Task: estimate the r²SCAN+D3(BJ) result for a 2D sheet of PtSSe (C2/m) (4 layers).
Answer: ionization potential (IP) 5.46 eV

Task: estimate the DFT (r2SCAN) result for Pb substituting for Mg in MgRu2Ge2 (I4/mmm) (1 in 5).
Answer: density of states within about 0.4 eV of the Fermi energy 0.366 states/eV per atom

Q: What does EAM (force field) give for Co4Ni3 (Immm)?
A: The bulk modulus K is 240 GPa.

Q: What does HSE12s give for the double perovskite CoMnO₆Y₂ (010) surface (8.3 Å film)?
A: The computed E_gap is 0.00 eV.

Task: estimate the DFT (r2SCAN) result for a neutral vacant N site (next to 6 Ta) in NNbTa (P3̄m1) (24-atom cell).
Answer: density of states within about 0.4 eV of the Fermi energy 0.510 states/eV per atom

Q: What does HSE06+D3 give for ReSTe (P1̄)?
A: The lattice parameter a is 6.638 Å, the cell parameter along the b axis is 6.803 Å, the c is 6.869 Å, the density is 8.781 g/cc, the ⟨d_NN⟩ is 2.430 Å and the average layer spacing d_avg is 6.510 Å.

Task: estimate the TASK result for the Au₄Ni (101) surface (I4/m) (10.0 Å film).
Answer: density of states within about 0.2 eV of the Fermi energy 0.525 states/eV per atom

Task: estimate the DFT (r2SCAN) result for a neutral vacant Ba site (9-fold site) in Ba₈Bi₅Se (I4̄) (28-atom cell, from the pure elements).
Answer: defect formation energy 3.55 eV

Q: What does hybrid DFT (HSE06) give for a neutral Sb-on-Sn antisite in Sn3Sb4 (P-43m) (28-atom cell, Sb-rich) (remark: doubtful: it includes the strain energy of another functional's geometry)?
A: The defect formation energy is 0.53 eV.

Q: What does hybrid DFT (HSE06) give for Al₈Co₄NiPtRu₂ (I4/mmm)?
A: The density of states within about 0.4 eV of the Fermi energy is 0.210 states/eV per atom and the ΔH_mix relative to RuCo₂NiAl₄ (P4/mmm) and RuCo₂PtAl₄ (P4/mmm) is 28.02 meV atom⁻¹.

Task: estimate the r²SCAN+SOC result for BaGeSiZn₂ (I4mm).
Answer: density of states within about 0.4 eV of the Fermi energy 0.161 states/eV per atom

Q: What does DFT (r2SCAN) give for the InMnScSe₃ (110) surface (Cmcm) (3.7 Å film) (remark: not the ground state)?
A: The computed E_gap is 0.53 eV.

Task: estimate the DFT-PBEsol result for a neutral Al-on-Hf antisite defect (12-fold site) in AlHf₆Mo (C2/m) (32-atom cell).
Answer: density of states within about 0.4 eV of the Fermi energy 0.897 states/eV per atom

Q: What does DFT (r2SCAN) give for a neutral vacant Fe site (next to 8 Fe) in CoFe₈ (I4/mmm) (27-atom cell, Fe-rich)?
A: The defect formation energy is 1.97 eV.

Q: What does r²SCAN+rVV10 give for Si substituting for Ga (site 4 of 4) in ScGa4Al3N8 (Cm) (1 in 8)?
A: The total magnetic moment per cell is 0.958 μ_B and the highest spin moment of any atom is 0.145 μ_B.

Task: estimate the DD-RSH-CAM result for a neutral Si-on-Mg antisite defect in Mg₆O₈Si (Fm3̄m) (60-atom cell).
Answer: computed ε(lowest unoccupied) − ε(highest occupied) 4.769 eV

Q: What does hybrid DFT (HSE06) give for a neutral S vacancy in ThAsS (P4/nmm) (24-atom cell, from the pure elements) (remark: doubtful: it includes the strain energy of another functional's geometry)?
A: The defect formation energy is 4.57 eV.

Q: What does PET-MAD-S 1.6 (machine-learned potential) give for Si₆VW₂ (I4/mmm)?
A: The Voigt–Reuss–Hill shear modulus is 182.4 GPa, the modulus of elasticity (Hill average) is 420.5 GPa, the elastic stiffness c11 is 372.7 GPa, the elastic stiffness c12 is 134.7 GPa, the elastic stiffness c13 is 78.58 GPa and the elastic stiffness c33 is 490.8 GPa.

Q: What does hybrid DFT (HSE06) give for a neutral vacant S site (site 3 of 4) in GeS₇Sb₄ (P3̄m1) (36-atom cell, from the pure elements) (remark: doubtful: it includes the strain energy of another functional's geometry)?
A: The defect formation energy is 1.07 eV.

Q: What does DFT (r2SCAN) give for the (10-11) surface of Ti4Mo3 (R-3m) (11.3 Å film)?
A: The surface energy σ is 2.33 J m⁻².

Task: estimate the MS1 result for As₂Cu₂Hf (P3̄m1).
Answer: density of states within about 0.4 eV of the Fermi energy 0.200 states/eV per atom

Q: What does DFT-PBEsol give for the rhombohedral O₃V₂ (112̄0) surface (4.8 Å film) (remark: doubtful)?
A: The WF is 4.08 eV.
When O3V2 (R-3c) is measured, the work function is 4.9 eV (photoemission spectroscopy).

Q: What does DFT (r2SCAN) give for LaSnZr₂ (Cmcm)?
A: The computed E_gap is 0.00 eV.

Task: estimate the MACE-MPA-0 (machine-learned potential) result for OTi₂Zn (Cmcm).
Answer: volume per atom 12.6 Å3/atom

Task: estimate the DFT-PBEsol result for Ti3Mn8Ga (P3m1).
Answer: density of states within about 0.4 eV of the Fermi energy 1.121 states/eV per atom

Q: What does GFN1-xTB (tight binding) give for NbPtS₄ (P2/m)?
A: The density of states within about 0.4 eV of the Fermi energy is 0.909 states/eV per atom.

Task: estimate the DFT (r2SCAN) result for S substituting for O (next to 3 Sc) in BaSc2O4 (Cmcm) (1 in 24).
Answer: lattice parameter a 3.323 Å, cell parameter along the b axis 10.82 Å, c 10.95 Å, avg. dopant–NN distance (3 neighbors) 2.434 Å and atomic volume change ΔΩ/Ω_0 4.241 %

Task: estimate the DFT (r2SCAN) result for AuMg₄Pd₃ (R3̄m).
Answer: lattice parameter a 4.501 Å and c 22.07 Å

Task: estimate the r²SCAN+D3(BJ) result for a neutral Cd-on-Hg antisite defect (next to 4 Te) in CdHgSeTe (P3m1) (48-atom cell).
Answer: computed ε(lowest unoccupied) − ε(highest occupied) 0.000 eV

Q: What does SOGGA give for the Br₆Cs₂MnSr (101̄0) surface (P3̄m1) (13.3 Å film)?
A: The ionization potential (IP) is 4.85 eV.

Task: estimate the optB88-vdW result for Pb substituting for Ge in GeLaPd₂Sb (Cmme) (1 in 6).
Answer: density of states within about 0.4 eV of the Fermi energy 0.461 states/eV per atom

Q: What does DFT-PBEsol give for As substituting for Si in Ge3Si (R-3) (1 in 16)?
A: The substitution energy E_sub is 0.04 eV.